Computed values

formula & space group & method & ΔH_f [eV atom⁻¹] \\
\hline
Mg2CdZn2S5 & Cm & r2SCAN & -1.20 \\
Ta₄C₂N & R3̄m, no. 166 & PBEsol & -0.81 \\